DFT results

## Ta5Ga2Ge (I4/mcm, No. 140)
DFT-r2SCAN results
Vzz(Ga): 5.98 ×10²¹ V/m²
ηQ(Ga): 0.27
magnitude of CQ(Ga): 24.7 MHz
maximum gallium nuclear quadrupole resonance (NQR) frequency: 12.5 MHz
Vzz(Ge): 9.49 ×10²¹ V/m²
ηQ(Ge): 0.00

## EuYIn2 (P4/mmm, No. 123)
DFT-r2SCAN results
Vzz(In): 0.68 ×10²¹ V/m²
ηQ(In): 0.26
magnitude of CQ(In): 12.7 MHz
maximum indium nuclear quadrupole resonance (NQR) frequency: 2.11 MHz

## FrVOF3 (Pbam, No. 55)
r2SCAN+U results
Vzz(Fr): 5.25 ×10²¹ V/m²
ηQ(Fr): 0.27
Vzz(V): -4.76 ×10²¹ V/m²
ηQ(V): 0.15
magnitude of CQ(V): 5.99 MHz
maximum vanadium nuclear quadrupole resonance (NQR) frequency: 1.28 MHz

## Y6PTe5 (C2/m, No. 12)
r2SCAN+rVV10 results
Vzz(P): 0.30 ×10²¹ V/m²
ηQ(P): 0.25

## RhCuZn2 (I4/mmm, No. 139)
DFT-r2SCAN results
Vzz(Rh): 4.15 ×10²¹ V/m²
ηQ(Rh): 0.00
Vzz(Cu): 3.98 ×10²¹ V/m²
ηQ(Cu): 0.00
magnitude of CQ(Cu): 21.2 MHz
maximum copper nuclear quadrupole resonance (NQR) frequency: 10.6 MHz

## KCa2AtO6 (R3, No. 146)
DFT-r2SCAN results
Vzz(K): 2.27 ×10²¹ V/m²
ηQ(K): 0.00
magnitude of CQ(K): 3.31 MHz
maximum potassium nuclear quadrupole resonance (NQR) frequency: 1.65 MHz
Vzz(At): -0.46 ×10²¹ V/m²
ηQ(At): 0.00

## K4La6OsI14 (P4/mnc)
r2SCAN+rVV10 results
Vzz(K): -0.90 ×10²¹ V/m²
ηQ(K): 0.44
magnitude of CQ(K): 1.31 MHz
maximum potassium nuclear quadrupole resonance (NQR) frequency: 0.674 MHz

## β-pyrochlore KOs2O6
DFT-r2SCAN results
Vzz(K): -0.88 ×10²¹ V/m²
ηQ(K): 0.97
magnitude of CQ(K): 1.29 MHz
maximum potassium nuclear quadrupole resonance (NQR) frequency: 0.737 MHz
Vzz(O): 7.17 ×10²¹ V/m²
ηQ(O): 0.28

## Sr2MnCu3As4 (P-4m2, No. 115)
DFT-r2SCAN results
Vzz(Sr): 1.05 ×10²¹ V/m²
ηQ(Sr): 0.04
magnitude of CQ(Sr): 7.72 MHz
maximum strontium nuclear quadrupole resonance (NQR) frequency: 1.29 MHz
Vzz(Mn): 0.42 ×10²¹ V/m²
ηQ(Mn): 0.00

## HgZn2Cl6 (C2/c)
r2SCAN+rVV10 results
Vzz(Zn): -1.55 ×10²¹ V/m²
ηQ(Zn): 0.94
magnitude of CQ(Zn): 4.56 MHz
maximum zinc nuclear quadrupole resonance (NQR) frequency: 1.22 MHz

## HgBePO4 (Pna21, No. 33)
DFT-r2SCAN results
Vzz(Be): 0.10 ×10²¹ V/m²
ηQ(Be): 0.31
magnitude of CQ(Be): 0.126 MHz
maximum beryllium nuclear quadrupole resonance (NQR) frequency: 0.064 MHz
Vzz(P): 0.99 ×10²¹ V/m²
ηQ(P): 0.43

## CaCu2Ge2 (P4/nmm, No. 129)
DFT-r2SCAN results
Vzz(Ca): 1.10 ×10²¹ V/m²
ηQ(Ca): 0.00
magnitude of CQ(Ca): 1.09 MHz
maximum calcium nuclear quadrupole resonance (NQR) frequency: 0.233 MHz

## RbZnNpTe3 (Cmcm, No. 63)
r2SCAN+rVV10 results
Vzz(Rb): 0.132 ×10²¹ V/m²
ηQ(Rb): 0.22
magnitude of CQ(Rb): 0.425 MHz
maximum rubidium nuclear quadrupole resonance (NQR) frequency: 0.214 MHz
Vzz(Zn): -3.18 ×10²¹ V/m²
ηQ(Zn): 0.48

## LiTl(CO3)2 (R-3, No. 148)
DFT-r2SCAN results
Vzz(Li): -0.045 ×10²¹ V/m²
ηQ(Li): 0.00
magnitude of CQ(Li): 0.044 MHz
maximum lithium nuclear quadrupole resonance (NQR) frequency: 0.022 MHz
Vzz(Tl): -2.67 ×10²¹ V/m²
ηQ(Tl): 0.00

## Ca2Cu4SnAs3 (P-4m2, No. 115)
DFT-r2SCAN results
Vzz(Ca): 1.02 ×10²¹ V/m²
ηQ(Ca): 0.48
magnitude of CQ(Ca): 1.01 MHz
maximum calcium nuclear quadrupole resonance (NQR) frequency: 0.210 MHz
Vzz(Sn): -24.4 ×10²¹ V/m²
ηQ(Sn): 0.00

## ScTi2Se4 (C2/m, No. 12)
DFT-r2SCAN results
Vzz(Sc): -2.49 ×10²¹ V/m²
ηQ(Sc): 0.02
magnitude of CQ(Sc): 13.3 MHz
maximum scandium nuclear quadrupole resonance (NQR) frequency: 2.84 MHz
Vzz(Ti): -2.02 ×10²¹ V/m²
ηQ(Ti): 0.52

## BaEuH2Br2 (P4mm, No. 99)
DFT-r2SCAN results
Vzz(Ba): 1.28 ×10²¹ V/m²
ηQ(Ba): 0.00
magnitude of CQ(Ba): 7.31 MHz
maximum barium nuclear quadrupole resonance (NQR) frequency: 3.65 MHz
Vzz(Eu): 4.65 ×10²¹ V/m²
ηQ(Eu): 0.00

## La2RhSe (Cmcm, No. 63)
r2SCAN+rVV10 results
Vzz(Rh): -3.09 ×10²¹ V/m²
ηQ(Rh): 0.32
Vzz(Se): -1.43 ×10²¹ V/m²
ηQ(Se): 0.98

## Fr2RbZnF6 (Fm-3m, No. 225)
DFT-r2SCAN results
Vzz(Fr): 0.00 ×10²¹ V/m²
Vzz(Rb): 0.00 ×10²¹ V/m²
Vzz(Zn): 0.00 ×10²¹ V/m²
Vzz(F): 12.1 ×10²¹ V/m²
ηQ(F): 0.00

## KCeO2 (R-3m, No. 166)
r2SCAN+U results
Vzz(K): -2.39 ×10²¹ V/m²
ηQ(K): 0.00
magnitude of CQ(K): 3.49 MHz
maximum potassium nuclear quadrupole resonance (NQR) frequency: 1.74 MHz
Vzz(O): 0.95 ×10²¹ V/m²
ηQ(O): 0.00

## Ca3ZnAl3Si2 (P-62m)
DFT-r2SCAN results
Vzz(Ca): 1.26 ×10²¹ V/m²
ηQ(Ca): 0.31
magnitude of CQ(Ca): 1.24 MHz
maximum calcium nuclear quadrupole resonance (NQR) frequency: 0.263 MHz
Vzz(Zn): 0.11 ×10²¹ V/m²
ηQ(Zn): 0.00

## Sc5PS4 (Immm, No. 71)
DFT-r2SCAN results
Vzz(P): 0.52 ×10²¹ V/m²
ηQ(P): 0.49

## Ra2AgF6 (Cmce, No. 64)
DFT-r2SCAN results
Vzz(Ag): -12.1 ×10²¹ V/m²
ηQ(Ag): 0.05
Vzz(Ra): 11.0 ×10²¹ V/m²
ηQ(Ra): 0.46

## Ba2BiAlS5 (Pnma, No. 62)
r2SCAN+rVV10 results
Vzz(Ba): 2.64 ×10²¹ V/m²
ηQ(Ba): 0.95
magnitude of CQ(Ba): 15.1 MHz
maximum barium nuclear quadrupole resonance (NQR) frequency: 8.59 MHz
Vzz(Bi): -46.1 ×10²¹ V/m²
ηQ(Bi): 0.43